Calculated properties

Task: estimate the r2SCAN+rVV10 result for a random alloy of Mo0.744Sn0.256S2 in R3m (remark: The semilocal gap was 0.12 eV narrower at other k-points than at the end members' valleys, so the gap is too wide by about that).
Answer: mixing energy 141.0 meV/atom, interaction parameter 2.218 eV per shared site, density 4.74 g/cm³ and volume above Vegard's law 1.2 %

Q: What does r2SCAN+rVV10 with HSE06 band edges give for a barium vacancy in barium trisulfide in P$\bar{4}$2$_1$m (remark: further charges may be stable)?
A: The unpaired electrons (charge 0) is 2, the unpaired electrons (charge -1) is 1 and the unpaired electrons (charge -2) is 0.00.

Task: estimate the DFT-HSE06 result for a disordered solid solution of MoO$_{0.744}$S$_{1.256}$ in R3m.
Answer: calculated band gap 1.42 eV

Q: What does DFT-HSE06 give for Mn on Ga's site next to interstitial Ga in wurtzite GaN in P63mc (remark: Mn_Ga–Ga_i(+1) has rearranged away from the named sites; shallow levels aren't counted)?
A: The lowest stable charge is 1 e.